Calculated properties

When a Ga atom (with a share of the trapped electrons; neighbours O at 1.79, 1.91 and 2.03 Å; nearest metal Ga at 2.43 Å; 1.8 Å from the defect) at an O vacancy (charge 0; the missing O was bonded to 1 In and 2 Ga; nearest metals Ga at 1.3 Å, Ga at 1.8 Å, In at 2.4 Å, Ga at 3.3 Å and Ga at 3.6 Å) in amorphous indium-gallium oxide (1:5 In:Ga) is calculated with HSE06 ΔSCF on r2SCAN geometries (remark: not checked against measurements; a learned potential made the glass), the core-level Ga 2p binding-energy shift (relative to its element's mean in the defect-free film) is -1.15 eV. We ran r2SCAN+rVV10 on the reaction GeCl3* + H* → GeCl2* + HCl(g) (elimination from an adsorbed fragment; the group's Cl leaves with the other site's H) at neighbouring atoms of two dimers in one row (Ge-GeCl3 and Ge-H) on otherwise H-terminated Ge(001)-(2×1) (A = 2.56 nm² per surface cell) and found that its zero-point correction to the activation barrier is -0.10 eV. We ran a mean-field microkinetic model on rev-vdW-DF2 (worse than guessing on published processes) on Mo growth on Mo(111) by thermal ALD, half-cycle A: Mo(C$_{6}$H$_{6}$)$_{2}$, half-cycle B: O$_{2}$ (doses: 10 Pa for 2 s then 100 Pa for 10 s, with 5 s purges) (remark: this model missed its lab check; the growth of metal is probably false, as such processes give oxides; the model has no sink for the precursor's carbon, so any that stays limits growth; no sign that the precursor is stable; saturation is unsure, as dense layers rebuild the surface; rests on which adsorbates are assumed to crowd each other; the precursor may go on decomposing, so the real window may end far lower; the film may be impure) and found that its highest temperature of the ALD window (scanned from 50 to 400 °C) is 400 °C. When an O atom (neighbours Ga at 1.81 Å (which has 4 O), Zn at 1.90 Å (4 O), Zn at 1.95 Å (4 O)) in low-density amorphous InGaZnO$_{4}$ (5.24 g/cm³) (non-defective cell, melt-quench realization 6, spectrum broadened by 1 eV, photon energies calibrated using the experimental ZnO peak) is calculated with LAK with a full core hole on r2SCAN geometries (remark: such values missed their lab check; a learned potential made the glass), the onset of the O K-edge absorption (where the cross-section reaches 0.25 Mb) is 531.89 eV, the centroid of the O K-edge absorption (over 528 to 548 eV) is 538.63 eV, the peak energy of the O K-edge absorption (1st of 3 peaks) is 535.4 eV, the peak energy of the O K-edge absorption (2nd of 3 peaks) is 539.9 eV and the peak energy of the O K-edge absorption (3rd of 3 peaks) is 542.0 eV. We ran PBEsol on r2SCAN geometries on dissolved Sc in RhAl [Pm-3m] (rich limits set by the pure elements or spontaneous vacancies, ignoring other compounds) (remark: the same calculation in r2SCAN missed its lab check; may not be converged with the cell's size; this route is in doubt) and found that its equilibrium activation energy of diffusion by Rh vacancies, from its most stable site (Rh-rich) is 9.89 eV and its equilibrium activation energy of diffusion by Rh vacancies, from its most stable site (Al-rich) is 4.09 eV. We ran harmonic transition-state theory on optB88-vdW//rev-vdW-DF2 on the reaction Ir(MeCp)(cod)* → Ir(cyclo[C(CH2)CHCHCHCH])(cod)* + H* on Ir(111) (cod: 1,5-cyclooctadiene) (remark: the same calculation in rev-vdW-DF2 missed its lab check on barriers; an adsorbate's ring lies on the surface, and has nearly left its metal) and found that its log10 of the backward rate constant in s⁻¹ (300 °C, per site at unit coverages) is -15.1. We ran GGA-PBEsol on a single Pt adatom on Rh(110) and found that its distance to the nearest Rh atom (at the easiest hop's saddle) is 2.44 Å, its height above the clean surface's outermost atom (at the easiest hop's saddle) is 1.28 Å, its Bader charge (at the easiest hop's saddle) is -0.28 e and its magnitude of its Hirshfeld spin moment (at the easiest hop's saddle) is 0.00 μB. We ran LAK on r2SCAN geometries on an O atom (bonded to 1 In and 2 Ga; 3.36 Å from the defect) at interstitial H (charge -1; as a hydroxyl; nearest metals Ga at 2.4 Å, Ga at 2.5 Å, Ga at 2.8 Å, In at 2.9 Å and In at 3.2 Å) in amorphous indium-gallium oxide (1:2 In:Ga) (remark: such values missed their lab check; a learned potential made the glass; metals trap two of the electrons, and in HSE06 such forms are almost never as stable as charge +1; includes a lasting rearrangement of the glass) and found that its quadrupole coupling C_Q of ¹⁷O is 4.54 MHz.